Simulation summary

* La2Co5B4 [Fmmm], Zn substituting for Co (site 2 of 3), 1 in 15: r²SCAN+rVV10 substitutional energy 1.51 eV
* Co$_5$Sn$_7$ [#107], Ru$_{\mathrm{Co}}$ (9-fold site), 1 in every 15 substituted: hybrid DFT (HSE06) substitutional energy -0.73 eV
* rock-salt YN [Fm-3m], Mg substituting for Y, 1 in 16: PET-OMat-S (machine-learned potential) substitutional energy 3.27 eV
* Cu2HgSnTe4 [I-42m], Se substituting for Te, 1 in 16: SG4 (remark: doubtful: it includes the strain energy of another functional's geometry) substitutional energy -0.22 eV
* B7P2As3Sb2 [R3m], Ni substituting for B (next to 1 As and 3 P), 1 in 28: MS-B86bl (remark: doubtful: it includes the strain energy of another functional's geometry) substitutional energy 1.19 eV
* InGa$_3$Al$_2$Sb$_6$ [#3], Ge$_{\mathrm{Ga}}$ (6-fold site), 1 in every 12 substituted: DFT (PBEsol) substitutional energy 0.35 eV
* SrIr$_2$In$_2$ [#139], Cd$_{\mathrm{In}}$, 1 in every 10 substituted: optB88-vdW (remark: doubtful: it includes the strain energy of another functional's geometry) substitutional energy 0.41 eV
* Ba2Pt4Ga3Sb [C222], Sr substituting for Ba, 1 in 6: r²SCAN+D3(BJ)-ATM substitutional energy -0.12 eV